Relaxed structures from a DFT study of Ga on Al's site near the interface of Al2O3 on Al0.25Ga0.75N(0001)

They can include metastable forms and reference structures, such as a clean host or a free molecule. Learned potentials proposed many of the starting structures, and made any amorphous part.

A periodic cell (Al70Ga57H4N75O79, charge -2), relaxed in r2SCAN:
285
Lattice="11.4785 0 0 -0.4415 11.47 0 -0.3357 -0.4538 23.5157" pbc="T T T"
N 3.495 0.887 0.01
N 5.575 3.179 0.023
N 8.717 2.399 0.144
N 2.525 4.001 0.119
N 10.946 4.799 0.11
N 7.84 5.497 0.055
N 0.796 10.092 0.052
N 0.354 1.686 0.186
N 4.707 6.291 0.2
N 6.916 8.595 0.181
N 6.532 0.166 0.311
N 1.735 7.084 0.269
N 10.038 7.849 0.319
N 3.948 9.33 0.252
N 9.11 10.924 0.324
Al 5.172 1.461 0.728
Ga 2.177 2.179 0.726
Ga 10.472 3.008 0.748
Ga 7.346 3.723 0.691
Ga 4.317 4.464 0.769
Ga 1.217 5.258 0.808
Ga 9.567 6.003 0.812
Ga 6.536 6.764 0.783
Al 3.483 7.575 0.846
Ga 2.561 10.626 0.761
Ga 10.955 11.345 0.806
Al 8.279 0.722 0.88
Ga 0.353 8.355 0.852
Ga 8.663 9.094 0.902
Al 5.663 9.839 0.862
N 5.166 1.395 2.667
N 2.149 2.169 2.697
N 10.51 2.972 2.697
N 7.39 3.729 2.682
N 4.31 4.492 2.722
N 6.516 6.801 2.733
N 3.392 7.562 2.729
N 5.656 9.896 2.744
N 2.546 10.672 2.718
N 10.942 11.374 2.746
N 8.232 0.686 2.755
N 1.233 5.309 2.755
N 9.604 6.017 2.761
N 0.389 8.309 2.79
N 8.719 9.094 2.815
Al 6.497 0.186 3.341
Al 3.439 0.934 3.337
Ga 5.633 3.196 3.325
Ga 2.542 3.978 3.346
Ga 0.36 1.702 3.356
Ga 8.73 2.479 3.355
Ga 10.943 4.748 3.382
Ga 7.825 5.504 3.364
Ga 4.746 6.284 3.357
Al 1.678 7.048 3.376
Ga 10.064 7.809 3.387
Ga 6.947 8.581 3.409
Ga 3.863 9.367 3.35
Ga 0.802 10.119 3.398
Ga 9.158 10.895 3.395
N 6.518 0.179 5.24
N 3.404 0.896 5.253
N 0.308 1.724 5.315
N 8.781 2.478 5.314
N 5.643 3.215 5.282
N 2.543 3.978 5.297
N 10.923 4.706 5.342
N 7.806 5.547 5.317
N 4.794 6.317 5.314
N 1.662 7.038 5.272
N 10.031 7.841 5.337
N 3.836 9.389 5.301
N 0.824 10.13 5.345
N 9.167 10.838 5.348
N 6.986 8.562 5.36
Ga 8.282 0.683 5.929
Ga 5.173 1.431 5.907
Ga 2.096 2.194 5.947
Al 10.5 2.959 5.95
Ga 7.413 3.734 5.923
Ga 4.317 4.508 5.896
Ga 9.603 6.026 5.926
Al 6.526 6.808 5.915
Ga 3.425 7.582 5.922
Ga 0.345 8.328 5.941
Al 8.731 9.087 5.934
Ga 5.629 9.87 5.919
Al 2.549 10.634 5.926
Ga 11.384 -0.079 5.964
Ga 1.22 5.255 5.953
N 4.269 4.498 7.842
N 6.531 6.81 7.804
N 8.75 9.102 7.83
N 2.569 10.608 7.827
N -0.059 -0.046 7.926
N 8.281 0.71 7.891
N 5.159 1.449 7.861
N 2.056 2.232 7.93
N 10.493 2.905 7.862
N 7.439 3.701 7.881
N 1.253 5.226 7.932
N 9.618 6.013 7.871
N 3.432 7.628 7.877
N 0.346 8.318 7.892
N 5.582 9.879 7.871
Ga 5.628 3.239 8.448
Ga 4.755 6.302 8.421
Ga 6.96 8.621 8.445
Ga 6.501 0.195 8.508
Ga 3.394 0.924 8.514
Al 0.329 1.695 8.543
Al 8.748 2.45 8.469
Al 2.571 3.972 8.487
Ga 10.91 4.72 8.511
Ga 7.841 5.527 8.475
Ga 1.678 7.053 8.514
Ga 10.056 7.795 8.51
Al 3.855 9.381 8.476
Ga 0.807 10.098 8.538
Ga 9.192 10.888 8.501
N 4.768 6.282 10.347
N 8.777 2.468 10.357
N 5.605 3.273 10.392
N 2.659 3.981 10.403
N 7.814 5.54 10.43
N 6.935 8.7 10.385
N 3.857 9.418 10.378
N 6.463 0.206 10.477
N 3.371 0.89 10.491
N 0.301 1.691 10.495
N 10.876 4.695 10.491
N 1.693 7.028 10.496
N 10.058 7.762 10.462
N 0.852 10.049 10.509
N 9.212 10.885 10.451
Ga 7.408 3.719 10.925
Ga 1.234 5.198 10.897
Ga 5.124 1.515 11.037
Al 10.458 2.933 11.049
Al 4.384 4.567 10.994
Ga 6.504 6.867 10.962
Ga 3.491 7.6 10.981
Ga 8.747 9.109 10.999
Al 5.596 9.911 10.993
Ga 8.282 0.684 11.067
Ga 2.084 2.229 11.063
Ga 0.339 8.258 11.145
Al 2.553 10.603 11.114
Ga -0.06 -0.174 11.175
Ga 9.544 6.01 11.184
H 8.311 0.705 12.603
O 1.163 4.982 12.738
O 6.594 7.339 12.737
O 5.344 9.901 12.739
O 7.341 3.372 12.768
O 4.742 4.77 12.762
O 3.87 7.481 12.793
O 9.059 8.965 12.832
O 4.741 2.03 12.87
O 10.41 2.97 12.885
O 2.595 10.798 12.916
O 1.87 2.409 13.004
O 8.991 6.107 13.029
O -0.256 10.747 12.989
O 0.215 7.873 13.057
Al 5.695 3.398 13.632
Al 8.153 7.648 13.56
Al 0.523 3.547 13.67
Al 5.32 8.286 13.7
Al 8.768 2.852 13.752
Al 3.98 6.033 13.813
Al 0.827 6.375 13.786
Al 4.175 10.731 13.83
Al 10.572 9.203 13.931
Al 3.324 2.176 13.994
Al 1.141 11.188 14.16
O 8.683 1.286 14.637
O -0.371 5.371 14.621
O 2.395 6.175 14.67
O 5.542 0.394 14.828
Al 9.325 5.706 14.805
O 6.96 8.56 14.766
O 4.138 3.553 14.855
O 5.097 6.771 14.932
O 4.241 9.305 14.871
O 3.091 0.707 15.013
O 9.58 7.602 15.007
O 0.744 9.651 15.048
O 0.437 0.806 15.065
O 6.674 2.913 15.103
O 9.025 3.95 15.066
O 9.472 10.196 15.118
Al 10.164 0.447 15.257
Al 7.039 1.088 15.445
O 0.855 3.358 15.409
O 7.515 5.843 15.545
Al 8.006 9.539 15.852
Al 6.508 7.232 16.019
Al 7.494 4.133 16.194
Al -0.122 4.744 16.339
Al 4.501 0.756 16.361
Al 2.348 6.343 16.44
O 7.263 11.006 16.418
Al 0.551 1.927 16.558
Al 4.351 3.864 16.596
Al 4.046 9.029 16.561
O 10.305 1.274 16.786
O 9.74 5.694 16.834
O 2.562 8.076 16.775
Ga 0.987 9.163 16.772
O 0.737 6.131 16.919
Al 9.629 7.476 16.92
O 6.143 1.337 17.047
O 7.971 8.168 16.995
O 3.812 2.27 17.144
O 5.929 4.417 17.245
O 5.322 7.952 17.232
O 3.268 5.11 17.301
O 10.738 8.817 17.322
O 3.947 10.66 17.3
O -0.216 3.405 17.551
O 8.485 3.699 17.675
Al 7.155 0.287 17.941
O 1.495 1.316 17.995
Al 9.608 2.383 17.954
O 1.613 9.833 18.437
Al 9.074 5.248 18.565
O 8.479 1.111 18.654
Al 3.285 2.246 18.833
O 9.715 7.123 18.879
Al 5.072 7.579 18.951
Al 10.251 9.202 19.016
Al 1.51 -0.064 19.131
Al 5.889 4.547 19.069
O 5.884 10.709 19.094
O 2.101 3.59 19.203
Al 2.926 5.217 19.249
O 8.659 10.033 19.206
Al 4.061 10.567 19.219
O -0.64 10.916 19.207
Al 0.274 3.363 19.336
O 4.649 5.918 19.304
O 3.753 8.722 19.28
O 1.693 6.557 19.374
O 3.4 0.541 19.477
O 10.553 2.059 19.483
O 4.786 3.193 19.534
O 10.643 4.844 19.485
Al 1.954 8.357 19.54
Al 9.836 0.391 19.567
O 7.527 5.128 19.576
Al -0.18 6.571 19.689
Al 7.09 9.609 19.729
O 6.501 8.008 19.807
O 0.125 8.42 19.946
O 1.578 -0.331 21.032
O 6.708 1.995 21.203
O 0.54 3.529 21.212
O 3.042 5.032 21.171
O 3.974 10.531 21.188
O 9.278 0.525 21.287
O 3.394 2.208 21.423
Al 5.221 2.849 21.436
O 5.788 4.678 21.409
O 2.046 8.591 21.352
O 8.929 3.765 21.462
Al 7.586 5.048 21.522
O 10.813 6.284 21.451
O 7.22 9.68 21.497
Al 3.18 0.382 21.561
O 8.014 6.844 21.599
O 4.817 7.555 21.591
O 10.006 9.196 21.589
Al 0.472 9.523 21.631
Al 10.586 4.463 21.721
Al 8.323 2.038 21.77
Al 2.229 3.556 21.762
Al 6.619 7.99 21.761
Al 4.462 5.81 21.855
Al 3.669 8.922 21.908
Al 9.625 7.456 22.012
Al 8.736 10.395 22.027
H 0.016 1.207 22.679
H 6.224 -0.307 22.801
H 1.363 6.651 22.764

A periodic cell (Al70Ga57H4N75O79, charge -2), relaxed in r2SCAN:
285
Lattice="11.4785 0 0 -0.4415 11.47 0 -0.3357 -0.4538 23.5157" pbc="T T T"
N 11.008 4.806 0.048
N 3.555 0.921 0.073
N 5.649 3.187 0.103
N 2.572 4.013 0.137
N 7.907 5.498 0.092
N 0.857 10.135 0.122
N 0.407 1.7 0.212
N 8.782 2.401 0.169
N 6.989 8.58 0.201
N 3.987 9.322 0.186
N 6.586 0.166 0.314
N 4.763 6.282 0.262
N 1.782 7.095 0.267
N 10.12 7.853 0.277
N 9.184 10.909 0.307
Ga 2.229 2.195 0.734
Ga 10.534 3.035 0.72
Ga 7.414 3.725 0.703
Ga 2.65 10.632 0.744
Al 5.235 1.468 0.75
Ga 4.363 4.46 0.785
Ga 1.256 5.27 0.771
Ga 9.646 6.008 0.764
Ga 6.595 6.761 0.792
Al 3.532 7.592 0.823
Ga 0.414 8.374 0.834
Al 5.697 9.825 0.806
Ga 11.004 11.368 0.819
Al 8.341 0.707 0.854
Ga 8.734 9.082 0.871
N 8.275 0.682 2.746
N 5.21 1.399 2.694
N 2.182 2.18 2.718
N 10.548 2.985 2.694
N 7.435 3.733 2.708
N 1.267 5.316 2.745
N 9.65 6.025 2.743
N 3.426 7.571 2.726
N 5.688 9.895 2.719
N 2.593 10.677 2.724
N 4.343 4.492 2.75
N 6.556 6.801 2.751
N 0.425 8.318 2.787
N 8.762 9.093 2.801
N 10.976 11.388 2.764
Al 6.534 0.181 3.323
Al 3.474 0.94 3.332
Ga 0.392 1.717 3.349
Ga 8.771 2.477 3.338
Ga 5.671 3.201 3.324
Ga 2.569 3.989 3.338
Ga 7.873 5.511 3.349
Ga 4.777 6.292 3.34
Ga 3.902 9.371 3.334
Ga 10.98 4.76 3.362
Al 1.711 7.054 3.357
Ga 10.102 7.812 3.364
Ga 6.98 8.589 3.379
Ga 0.844 10.127 3.378
Ga 9.192 10.893 3.379
N 6.534 0.181 5.231
N 3.42 0.905 5.256
N 0.323 1.735 5.313
N 8.797 2.482 5.308
N 5.658 3.221 5.288
N 2.553 3.987 5.297
N 10.939 4.714 5.33
N 7.826 5.553 5.31
N 4.806 6.321 5.307
N 1.678 7.042 5.261
N 10.045 7.844 5.322
N 6.998 8.569 5.341
N 3.854 9.393 5.293
N 0.84 10.135 5.333
N 9.18 10.844 5.338
Ga -0.08 -0.073 5.94
Ga 8.291 0.689 5.913
Ga 5.19 1.434 5.899
Ga 2.111 2.202 5.937
Al 10.512 2.97 5.94
Ga 7.427 3.741 5.911
Ga 4.329 4.515 5.886
Ga 1.231 5.263 5.941
Ga 9.618 6.031 5.911
Al 6.539 6.814 5.898
Ga 3.441 7.588 5.905
Ga 0.358 8.333 5.915
Al 8.738 9.089 5.911
Ga 5.644 9.873 5.906
Al 2.565 10.639 5.913
N 4.261 4.504 7.831
N 6.524 6.816 7.791
N 8.734 9.101 7.805
N 2.566 10.614 7.814
N -0.068 -0.04 7.9
N 8.269 0.72 7.874
N 5.158 1.452 7.855
N 2.056 2.238 7.917
N 10.489 2.921 7.853
N 7.43 3.71 7.869
N 1.245 5.232 7.917
N 9.613 6.014 7.854
N 3.428 7.63 7.859
N 0.34 8.318 7.862
N 5.575 9.885 7.856
Ga 5.617 3.246 8.444
Ga 4.748 6.306 8.418
Ga 6.944 8.626 8.442
Ga 6.491 0.195 8.513
Ga 3.389 0.93 8.505
Al 0.322 1.704 8.522
Al 8.739 2.461 8.458
Al 2.563 3.981 8.482
Ga 10.905 4.734 8.514
Ga 7.832 5.535 8.465
Ga 1.672 7.057 8.494
Ga 10.043 7.801 8.482
Al 3.848 9.381 8.47
Ga 0.799 10.099 8.505
Ga 9.175 10.889 8.465
N 8.756 2.482 10.342
N 4.736 6.285 10.338
N 5.574 3.283 10.382
N 2.627 3.991 10.394
N 7.786 5.55 10.411
N 10.021 7.77 10.414
N 6.89 8.707 10.376
N 3.824 9.412 10.366
N 9.165 10.886 10.397
N 6.432 0.205 10.483
N 3.345 0.897 10.474
N 0.278 1.705 10.459
N 10.866 4.717 10.494
N 1.669 7.035 10.456
N 0.818 10.05 10.456
Ga 7.379 3.729 10.918
Ga 1.222 5.22 10.928
Ga 5.097 1.522 11.046
Al 10.439 2.947 11.043
Al 4.35 4.575 11.012
Ga 6.468 6.871 10.968
Ga 3.458 7.597 10.994
Ga 8.706 9.11 10.974
Al 5.546 9.909 11.039
Ga -0.11 -0.163 11.104
Ga 8.261 0.691 11.053
Ga 2.057 2.236 11.061
Ga 0.301 8.258 11.103
Al 2.512 10.6 11.088
Ga 9.514 6.033 11.188
H 8.339 0.703 12.585
O 7.289 3.361 12.742
O 6.5 7.34 12.73
O 4.67 4.779 12.776
O 1.225 5.03 12.773
O 3.75 7.445 12.809
O 8.967 8.914 12.781
O 5.202 9.896 12.77
O 4.693 2.035 12.854
O 10.387 3 12.862
O 0.117 7.793 12.937
O -0.394 10.786 12.871
O 2.489 10.776 12.873
O 1.835 2.434 12.974
O 8.937 6.083 12.993
Al 5.64 3.402 13.637
Al 8.061 7.619 13.574
Al 8.721 2.843 13.729
Al 0.496 3.591 13.684
Al 5.213 8.28 13.744
Al 0.812 6.425 13.823
Al 3.862 6.02 13.882
Al 10.458 9.147 13.898
Al 4.02 10.733 13.912
Al 3.271 2.159 13.993
Al 0.998 11.108 14.051
O 8.623 1.286 14.617
O -0.375 5.365 14.614
O 5.506 0.36 14.845
O 4.069 3.554 14.846
Al 9.293 5.706 14.801
O 2.306 6.278 14.822
O 6.874 8.563 14.758
O 0.547 9.532 14.807
O 5.03 6.766 14.931
O 9.496 7.596 14.949
O 4.075 9.267 14.917
O 3.088 0.653 14.952
O 0.37 0.789 15.002
O 8.985 3.944 15.021
O 9.347 10.2 15.014
O 6.626 2.9 15.08
Al 10.09 0.428 15.225
O 0.837 3.327 15.405
Al 6.994 1.064 15.462
O 7.445 5.837 15.466
Al 7.955 9.511 15.866
Al 6.439 7.226 16.026
Al 7.462 4.135 16.152
Al -0.169 4.713 16.345
Al 4.472 0.729 16.398
O 7.222 10.988 16.439
Al 0.49 1.883 16.568
Al 4.291 3.878 16.59
Al 2.237 6.418 16.646
Al 3.894 9.005 16.639
O 9.68 5.656 16.734
Ga 0.612 9.981 16.675
O 10.255 1.206 16.78
Al 9.553 7.45 16.959
O 7.872 8.099 16.969
O 6.109 1.337 17.057
O 0.644 6.025 17.129
O 3.768 2.268 17.158
O 5.904 4.413 17.198
O 2.544 8.042 17.229
O 5.271 7.962 17.248
O 10.458 8.937 17.228
O 3.25 5.116 17.326
O 3.927 10.657 17.338
O -0.302 3.353 17.507
O 8.439 3.665 17.64
Al 7.068 0.244 17.972
Al 9.543 2.333 17.952
O 1.324 1.518 18.214
Al 9.108 5.176 18.559
O 8.427 1.051 18.662
O 9.676 6.941 18.802
Al 3.437 2.335 18.905
Al 10.305 9.27 18.949
Al 5.96 4.533 19.01
Al 5.14 7.555 18.969
O 2.056 10.038 19.079
O 5.821 10.666 19.136
Al 1.552 0.024 19.231
Al 0.387 3.147 19.244
O 2.221 3.61 19.286
Al 3.01 5.229 19.302
O 4.747 5.876 19.313
O 8.688 10.027 19.287
Al 3.837 10.516 19.275
O -0.586 10.929 19.309
O 1.782 6.481 19.439
Al 1.994 8.307 19.407
O 10.461 2.05 19.487
O 10.701 4.717 19.498
Al -0.099 6.491 19.486
Al 9.823 0.368 19.577
O 3.445 0.719 19.582
O 4.925 3.19 19.564
O 7.567 5.066 19.592
O 0.161 8.303 19.582
O 3.872 8.592 19.586
O 6.581 7.981 19.827
Al 7.079 9.621 19.756
O 1.553 -0.134 21.215
O 0.608 3.394 21.2
O 3.125 5.042 21.236
O 3.935 10.561 21.245
O 9.324 0.508 21.32
O 6.76 1.959 21.284
O 10.909 6.263 21.352
O 1.946 8.557 21.372
O 3.524 2.274 21.537
Al 5.306 2.864 21.478
O 8.974 3.747 21.478
Al 10.668 4.437 21.546
O 5.863 4.661 21.51
Al 7.651 5.032 21.519
O 7.295 9.646 21.53
Al 3.233 0.456 21.595
O 8.111 6.819 21.611
O 10.178 9.185 21.562
O 4.917 7.506 21.679
Al 3.657 8.86 21.73
Al 0.577 9.66 21.71
Al 8.39 2.026 21.781
Al 2.286 3.561 21.751
Al 6.698 7.954 21.759
Al 4.544 5.79 21.914
Al 9.757 7.428 21.942
Al 8.837 10.352 21.992
H 0.102 1.209 22.706
H 6.254 -0.285 22.802
H 1.405 6.69 22.76

A periodic cell (Al70Ga57H4N75O79, charge -1, net moment 1 μB), relaxed in r2SCAN:
285
Lattice="11.4785 0 0 -0.4415 11.47 0 -0.3357 -0.4538 23.5157" pbc="T T T"
N 3.514 0.905 0.051
N 5.603 3.184 0.078
N 2.536 4.016 0.145
N 10.963 4.803 0.103
N 7.861 5.498 0.082
N 0.813 10.106 0.088
N 0.371 1.693 0.207
N 8.74 2.402 0.159
N 4.725 6.289 0.231
N 6.946 8.593 0.199
N 6.549 0.169 0.323
N 1.748 7.089 0.289
N 10.064 7.849 0.324
N 3.965 9.33 0.261
N 9.131 10.924 0.327
Al 5.193 1.467 0.745
Ga 2.196 2.189 0.732
Ga 10.491 3.017 0.742
Ga 7.367 3.725 0.697
Ga 4.335 4.465 0.78
Ga 1.225 5.267 0.807
Ga 9.589 6.006 0.803
Ga 6.555 6.767 0.787
Ga 2.587 10.633 0.758
Ga 10.969 11.351 0.809
Al 8.298 0.721 0.876
Al 3.5 7.58 0.85
Ga 0.372 8.365 0.854
Ga 8.687 9.094 0.897
Al 5.68 9.837 0.855
N 5.18 1.398 2.689
N 2.157 2.177 2.712
N 10.521 2.978 2.703
N 7.407 3.732 2.701
N 4.32 4.494 2.743
N 6.529 6.802 2.745
N 3.402 7.565 2.741
N 5.668 9.898 2.748
N 2.559 10.675 2.728
N 8.246 0.688 2.759
N 1.241 5.312 2.764
N 9.618 6.02 2.764
N 0.399 8.313 2.799
N 8.733 9.096 2.818
N 10.952 11.381 2.756
Al 6.509 0.188 3.34
Al 3.448 0.938 3.337
Ga 5.645 3.199 3.325
Ga 2.55 3.984 3.345
Ga 3.875 9.371 3.344
Ga 0.369 1.708 3.353
Ga 8.742 2.48 3.351
Ga 10.953 4.753 3.377
Ga 7.839 5.508 3.358
Ga 4.757 6.288 3.353
Al 1.686 7.051 3.375
Ga 10.075 7.811 3.379
Ga 6.957 8.585 3.4
Ga 0.814 10.124 3.392
Ga 9.168 10.897 3.389
N 6.521 0.184 5.241
N 3.405 0.903 5.256
N 0.311 1.73 5.314
N 8.784 2.482 5.314
N 5.645 3.219 5.285
N 2.542 3.983 5.299
N 10.926 4.71 5.339
N 7.811 5.55 5.314
N 4.795 6.319 5.313
N 1.665 7.04 5.274
N 10.033 7.842 5.332
N 3.84 9.393 5.298
N 0.825 10.133 5.341
N 9.169 10.844 5.344
N 6.987 8.566 5.354
Ga 8.282 0.687 5.922
Ga 5.176 1.435 5.902
Ga 2.098 2.198 5.941
Al 10.502 2.965 5.946
Ga 7.415 3.739 5.917
Ga 4.318 4.512 5.89
Ga 1.22 5.259 5.947
Ga 9.605 6.029 5.917
Al 6.529 6.811 5.908
Ga 3.429 7.586 5.911
Ga 0.345 8.331 5.928
Al 8.73 9.09 5.922
Ga 5.632 9.873 5.911
Al 2.551 10.637 5.919
Ga 11.387 -0.075 5.953
N 4.264 4.5 7.832
N 6.527 6.813 7.796
N 8.741 9.102 7.815
N 2.563 10.612 7.819
N -0.067 -0.043 7.91
N 8.275 0.715 7.88
N 5.155 1.451 7.854
N 2.053 2.234 7.919
N 10.491 2.913 7.857
N 7.433 3.706 7.872
N 1.245 5.227 7.922
N 9.612 6.013 7.858
N 3.429 7.628 7.862
N 0.341 8.317 7.874
N 5.578 9.883 7.859
Ga 5.622 3.242 8.442
Ga 4.752 6.304 8.415
Ga 6.951 8.624 8.44
Ga 6.495 0.197 8.504
Ga 3.389 0.928 8.506
Al 0.324 1.698 8.532
Al 8.742 2.456 8.462
Al 2.567 3.975 8.48
Ga 10.903 4.727 8.509
Ga 7.834 5.53 8.469
Ga 1.675 7.055 8.495
Ga 10.045 7.798 8.49
Al 3.85 9.381 8.466
Ga 0.8 10.098 8.518
Ga 9.181 10.889 8.484
N 8.767 2.474 10.345
N 4.754 6.283 10.333
N 5.592 3.278 10.379
N 2.643 3.984 10.39
N 7.801 5.543 10.416
N 10.037 7.765 10.427
N 6.915 8.704 10.373
N 3.841 9.415 10.361
N 9.187 10.887 10.422
N 6.447 0.209 10.468
N 3.356 0.895 10.474
N 0.291 1.697 10.474
N 10.869 4.707 10.484
N 1.685 7.029 10.46
N 0.833 10.048 10.475
Ga 7.395 3.723 10.921
Ga 1.229 5.208 10.901
Ga 5.111 1.52 11.033
Al 10.448 2.938 11.046
Al 4.37 4.569 10.995
Ga 6.487 6.869 10.961
Ga 3.479 7.6 10.976
Ga 8.727 9.11 10.986
Al 5.573 9.913 11.004
Ga -0.087 -0.169 11.139
Ga 8.269 0.69 11.061
Ga 2.071 2.232 11.064
Ga 0.32 8.253 11.105
Al 2.533 10.6 11.09
Ga 9.529 6.022 11.179
H 8.318 0.7 12.595
O 7.324 3.364 12.749
O 1.194 4.995 12.735
O 6.565 7.346 12.724
O 5.286 9.912 12.739
O 4.721 2.031 12.848
O 4.718 4.774 12.755
O 3.832 7.47 12.782
O 9.026 8.94 12.803
O 10.398 2.98 12.869
O -0.329 10.778 12.922
O 2.551 10.78 12.877
O 1.854 2.42 12.983
O 8.977 6.092 13.002
O 0.16 7.806 12.954
Al 5.678 3.394 13.632
Al 8.125 7.63 13.562
Al 0.502 3.575 13.677
Al 5.284 8.294 13.706
Al 8.746 2.837 13.751
Al 3.942 6.034 13.827
Al 0.823 6.388 13.784
Al 10.532 9.163 13.907
Al 4.11 10.75 13.86
Al 3.303 2.167 13.985
Al 1.083 11.126 14.099
O 8.68 1.271 14.632
O -0.36 5.335 14.597
O 2.366 6.221 14.706
O 5.548 0.388 14.825
O 4.122 3.553 14.837
Al 9.328 5.697 14.797
O 6.942 8.56 14.756
O 0.662 9.521 14.835
O 5.083 6.773 14.913
O 4.193 9.297 14.871
O 3.116 0.663 14.953
O 9.024 3.941 15.049
O 9.592 7.585 14.965
O 0.44 0.748 15.074
O 6.679 2.905 15.08
O 9.433 10.179 15.09
Al 10.156 0.42 15.26
O 0.842 3.313 15.403
Al 7.038 1.073 15.461
O 7.503 5.84 15.493
Al 7.979 9.539 15.86
Al 6.497 7.227 16.006
Al 7.493 4.132 16.173
Al -0.129 4.706 16.336
Al 4.501 0.752 16.364
O 7.243 11.002 16.442
Al 2.293 6.411 16.495
Al 0.548 1.886 16.577
Al 4.324 3.891 16.58
Al 3.994 9.025 16.57
Ga 0.962 9.494 16.678
O 10.301 1.242 16.793
O 9.723 5.681 16.794
Al 9.667 7.475 16.905
O 2.486 8.14 16.86
O 6.131 1.348 17.049
O 0.705 6.072 16.968
O 7.984 8.143 16.968
O 3.793 2.284 17.119
O 5.926 4.42 17.211
O 5.31 7.948 17.218
O 3.269 5.152 17.295
O 10.762 8.831 17.302
O 3.929 10.664 17.294
O -0.233 3.377 17.549
O 8.478 3.688 17.662
Al 7.091 0.271 17.975
Al 9.587 2.357 17.958
O 1.49 1.366 18.066
Al 9.091 5.24 18.552
O 8.458 1.079 18.661
Al 3.291 2.275 18.819
O 9.733 7.084 18.846
Al 5.134 7.546 18.942
O 1.957 9.967 18.902
Al 5.913 4.528 19.032
Al 10.284 9.211 18.984
O 5.814 10.673 19.103
Al 1.533 -0.007 19.236
O 2.124 3.615 19.222
Al 3.831 10.49 19.208
O -0.604 10.912 19.216
Al 0.293 3.329 19.323
Al 2.955 5.232 19.257
O 4.697 5.888 19.31
O 8.676 10.019 19.251
O 1.71 6.535 19.399
O 3.821 8.591 19.398
O 10.535 2.048 19.488
O 4.813 3.196 19.534
O 10.653 4.816 19.503
Al 9.838 0.367 19.564
O 3.417 0.663 19.578
O 7.54 5.107 19.577
Al 1.994 8.325 19.603
Al -0.154 6.563 19.655
Al 7.065 9.625 19.735
O 6.552 7.99 19.818
O 0.142 8.413 19.905
O 1.532 -0.231 21.156
O 6.721 1.992 21.242
O 0.562 3.502 21.221
O 3.063 5.054 21.198
O 3.911 10.521 21.213
O 9.297 0.521 21.3
Al 5.237 2.86 21.428
O 10.843 6.283 21.441
O 2.016 8.546 21.431
O 3.444 2.26 21.518
O 8.942 3.761 21.479
O 5.811 4.669 21.46
Al 7.603 5.04 21.516
O 7.229 9.678 21.513
Al 3.195 0.425 21.574
O 8.047 6.83 21.618
O 4.862 7.541 21.649
O 10.049 9.194 21.619
Al 0.496 9.559 21.648
Al 10.608 4.463 21.68
Al 8.344 2.033 21.773
Al 2.25 3.577 21.774
Al 6.649 7.981 21.757
Al 4.492 5.807 21.877
Al 3.672 8.899 21.891
Al 9.663 7.452 22.006
Al 8.756 10.384 22.019
H 0.05 1.203 22.701
H 6.233 -0.299 22.812
H 1.38 6.671 22.783
